MACE-MPA-0 (machine-learned potential) predicts that alpha-GdC₂ (remark: not the ground state) has a lowest optical phonon at the zone centre (negative if imaginary) of 225.9 cm⁻¹. SevenNet-l3i5 (machine-learned potential) predicts that thorium brannerite (ThTi₂O₆) (ε = +3% along [001], all other strain components zero) has a lowest optical phonon at the zone centre (negative if imaginary) of 96.30 cm⁻¹. SevenNet-0 (machine-learned potential) predicts that Cl2 K5 N1 [P4/mmm, #123] has a lowest optical phonon at the zone centre (negative if imaginary) of 12.85 cm⁻¹. PBE gives InAlPAs [R3m] a lowest optical phonon at the zone centre (negative if imaginary) of 69.92 cm⁻¹. SevenNet-l3i5 (machine-learned potential) predicts that O1 Zn1 [P4₂/mnm, #136] (+2% uniaxial strain parallel to [001]) has a lowest optical phonon at the zone centre (negative if imaginary) of 49.60 cm⁻¹. SevenNet-0 (machine-learned potential) gives Br3 Cd2 Ge2 N3 [R3, #146] a lowest optical phonon at the zone centre (negative if imaginary) of -25.19 cm⁻¹. PBEsol gives RuMoN2 [P-3m1] a lowest optical phonon at the zone centre (negative if imaginary) of 66.99 cm⁻¹. PBE gives InBSb2 [P-4m2] a lowest optical phonon at the zone centre (negative if imaginary) of 41.99 cm⁻¹.